Computed values

According to r2SCAN+D3(BJ), the point defect $\mathrm{Cu_{i}}$ (q = 0) in Rb$_2$PdN$_2$O$_4$Cl$_2$ (space group #64) (44-atom cell) has a calculated largest energy gap near the Fermi level of 0.472 eV and a calculated energy gap between occupied and unoccupied states of 0.362 eV.

According to SOGGA, a (001)-oriented surface of Cu$_2$InSn (space group #59) (21.3 Å film) (remark: doubtful: it includes the strain energy of another functional's geometry) has a surface energy γ of 1.01 J m-2.

According to HSEsol, SrRhBi (space group #11) (remark: doubtful) has a calculated E$_{gap}$ of 0.22 eV.

At the PBEsol level, Ba2AgZn3Sb4 (space group P-4m2) shows a G$_H$ of 23.69 GPa, an isotropic Young's modulus in the Voigt–Reuss–Hill (VRH) scheme of 62.05 GPa, a c$_{11}$ of 81.36 GPa, a c$_{12}$ of 48.44 GPa, a c$_{13}$ of 35.41 GPa and a c$_{33}$ of 88.22 GPa.

According to HSE06, the point defect $\mathrm{Pd_{Ge}}$ (site 1 of 2) in ZrTiGe$_2$O$_8$ (space group #35) (1 in 4) has a calculated largest energy gap near the Fermi level of 2.556 eV and a calculated energy gap between occupied and unoccupied states of 2.556 eV.

According to r2SCANh, AgTlSnF$_6$ (space group #149) has a calculated largest energy gap near the Fermi level of 4.129 eV and a calculated energy gap between occupied and unoccupied states of 4.129 eV.

According to PBEsol, the point defect $\mathrm{Vac_{Sr}}$ (q = 0) in Ba$_3$Sr$_3$AgZn$_2$ (space group #157) (27-atom cell) has a density of states within about 0.4 eV of the Fermi energy of 1.205 states/eV per atom.

At the EV93 level, a (11$\bar{2}$0)-oriented surface of Ti$_2$AlC (space group #160) (9.1 Å film) shows an E$_{vac}$ − E$_F$ of 2.66 eV.

At the LDA level, a two-dimensional crystal of Al$_2$S$_2$Se (space group #12) (1 layer) shows a harmonic mean of the directional hole effective masses of 0.404 mₑ.

At the PBEsol level, a (100)-oriented surface of MnFeAl (space group #129) (11.2 Å film) shows a surface energy γ of 2.70 J m-2.

At the HSE03 level, a (101)-oriented film of Ta$_3$WRu$_2$ (about 9 Å thick ({310} on the underlying cubic axes), with Pt for the outermost Ru) shows a calculated E$_{gap}$ of 0.00 eV.

At the PBEsol level, a (110) film of Ti5Ru3 (about 9 Å thick, with Ni for the outermost Ru) shows an E$_{vac}$ − E$_F$ of 4.05 eV.